Calculated properties

Task: estimate the transition-state theory on HSE06-D3(BJ)//r²SCAN+rVV10 result for the reaction O-H* + Zr(NMe2)4 → O-Zr(NMe2)3* + HNMe2 (Zr(NMe2)4 = tetrakis(dimethylamido)zirconium) at a full inhibitor layer of (dimethylamino)trimethylsilane (bound by SiMe3(NMe2) + H* → SiC3H9* + C2H7N; 2.8 per nm²), less one molecule per cell, on a-SiO2 slab with 4.1 surface OH per nm² (1.45 nm² periodic slab, gas held at 10 Pa) (remark: not checked against measurements; one patch of a glass that a learned potential made; the slab has a lower form; with estimated vibrations).
Answer: −kB d ln k_des/d(1/T) of the gaseous product at 250 °C 0.64 eV and log10 of the first-order rate constant for desorption of the gaseous product in s⁻¹ at 250 °C 11.2